DFT results

Crystal  Case  Functional  Remark  ¹¹⁵In NMR quadrupolar coupling parameter C_Q [MHz]
InGaZnO$_4$ quenched into the amorphous state at 270 K ps⁻¹  In atom (bonded to 7 O; 2.78 Å from the defect) at interstitial H (charge +1; as a hydroxyl; nearest metals In at 2.6 Å, In at 2.7 Å, In at 2.8 Å, Ga at 2.8 Å and Zn at 2.9 Å)  HSE06 on r²SCAN geometries  such values missed their lab check, which had only other elements; a learned potential made the glass; includes a lasting rearrangement of the glass  -130